## Ge3N8Si2Sn in #6, -1.5% [100] uniaxial strain
PBE results
remark: doubtful: the result may have an error that comes from the set-up or the analysis
first-shell N bond distance (max.): 2.010 Å

## AlN4Sc3 in #65, under biaxial strain of -1.6% in the (001) plane
PET-OMAD-S (machine-learned potential) results
remark: without LO-TO splitting
ω_max(Γ): 727 cm⁻¹

## OSn, 2D sheet
r²SCAN results
ionization energy: 5.78 eV

## Al6As2P3Sb in #5, shear strain of +3.6% between the [010] and [001] directions
PBEsol results
hole effective mass mh* harmonically averaged over directions: 0.275 mₑ
energy relative to the unstrained structure: 4.746 meV atom⁻¹
tangential stress: 1.868 GPa

## monoclinic Li2O3Zr, under biaxial strain of -0.5% in the (001) plane
PBE results
cell volume per atom: 10.3 A^3/atom

## Cd3Hg3S5Te in #156
PET-OMat-S (machine-learned potential) results
formation energy: -0.33 eV atom⁻¹

## Ba3SrO2I4 in Cm, -3.6% uniaxial strain along [010]
PBE results
first-shell O bond distance (max.): 2.540 Å
mean lateral strain ε_lat: 1.715 %

## AlGa3N4 in #215, +1% [111] uniaxial strain
PBE results
lowest zone-center optical phonon frequency (negative if imaginary): 185.4 cm⁻¹
average high-frequency dielectric constant: 5.643
polarization-averaged long-wavelength refractive index: 2.375
linear birefringence (e-ray index minus o-ray index): 0.017